With HSE, we obtain for Al on Si's site next to S on Si's site in diamond cubic Si [Fd-3m] (charge 0, spin 1/2, about Cs symmetry, nucleus: Si with 4 Si at 2.35 to 2.36 Å, 5.77 Å from the atom with the most spin, mean of 2 alike) (remark: the isotropic part lacks core polarization) a ²⁹Si A-tensor principal component of least magnitude of -29.6 MHz, an intermediate-magnitude principal value of the ²⁹Si hyperfine tensor of -30.2 MHz and a largest-magnitude principal value of the ²⁹Si hyperfine tensor of -34.8 MHz.
With HSE, we obtain for an interstitial N atom in 3C-SiC [#216] (3C polytype, charge +2, spin 1/2, about C2v symmetry, nucleus: Si with 4 C at 1.86 to 1.89 Å, 5.3 Å from the atom with the most spin, mean of 4 alike) (remark: the isotropic part lacks core polarization) a ²⁹Si A-tensor principal component of least magnitude of -4.59 MHz, an intermediate-magnitude principal value of the ²⁹Si hyperfine tensor of -4.73 MHz and a largest-magnitude principal value of the ²⁹Si hyperfine tensor of -7.69 MHz.